[r²SCAN] CaMg2Ga [Cmcm, No. 63]: resistivity–mean free path product along the worst axis = 18.4 ×10⁻¹⁶ Ω m²